r²SCAN predicts that the (001) surface of RuGeSi [P4/nmm] (16.1 Å film) has a surface energy of 1.15 J/m².
r2SCAN+rVV10 predicts that the (100) facet of Sr2Pd2Al [Fdd2] (7.7-Å-thick slab) (remark: doubtful: it includes the strain energy of another functional's geometry) has a surface energy of 1.05 J/m².
PBEsol gives Hf incorporated on the Sb sublattice in double perovskite Ba2HoSbO6 (1 out of 4) (remark: not the ground state; doubtful) a lattice constant a of 8.398 Å, a mean distance from the doped site to its 6 nearest neighbours of 2.061 Å and a change in volume per atom of 0.178 %.
r²SCAN gives Ni incorporated on the Fe sublattice in TaVFe4 [F-43m] (1 out of 16) a density of states within about 0.4 eV of the Fermi level of 0.761 states/eV per atom, a spin polarisation near the Fermi level of 21.44 % and a largest spin moment on one atom of 2.487 μB.
PET-OMat-S (machine-learned potential) gives Ag substituting for Cd (site 5 of 7) in Cd7Se6Te [R3m] (1 in 21) a substitution energy of 1.39 eV.
LDA gives Sn substituting for Ga (next to 8 Ga and 4 Hf) in HfZrGa6 [P4/mmm] (1 in 24) a density of states within about 0.4 eV of the Fermi level of 0.421 states/eV per atom.
MACE-MPA-0 (machine-learned potential) gives a neutral Si-on-C antisite in GeSiC [P-3m1] (24-atom host supercell, chemical potentials taken from the elemental phases) a formation energy of -0.55 eV.
Stillinger-Weber (force field) gives Cd4SeS3 [Amm2] a volume of 25.5 Å³ per atom.
HSE06 gives a neutral missing Pd atom in Pt3Pd2Zn4 [P-3m1] (36-atom host supercell, chemical potentials taken from the elemental phases) (remark: doubtful: it includes the strain energy of another functional's geometry) a formation energy of 1.41 eV.
SevenNet-l3i5 (machine-learned potential) gives KCuTe [P-6m2] a bulk modulus of 27 GPa.
PBEsol predicts that a neutral missing Mo atom (next to 2 Mo and 6 V) in V3Mo5 [Im-3m] (32-atom simulation cell, Mo-rich chemical potentials) has a formation energy of 3.80 eV.
WC predicts that the (100) facet of InAl4PSb4 [I-4] (14.4-Å-thick slab) (remark: doubtful: it includes the strain energy of another functional's geometry) has a surface energy of 0.94 J/m².